First-principles data

Calculations on N migration toward the surface in the Al-terminated γ-TiAl(110) slab (indices of the four-atom cell, 1.5 N atoms/nm², from its most stable site 2.15 to 5 Å deep to that up to 2.15 Å deep) with r2SCAN+rVV10 + harmonic transition-state theory on rescaled rev-vdW-DF2 geometries and vibrations (remark: not checked against measurements; the slab may have a lower magnetic state) yield a log10 of the rate constant in s⁻¹ (200 °C) of -11.9, a log10 of the rate constant in s⁻¹ (300 °C) of -7.6 and a log10 of the rate constant in s⁻¹ (400 °C) of -4.5.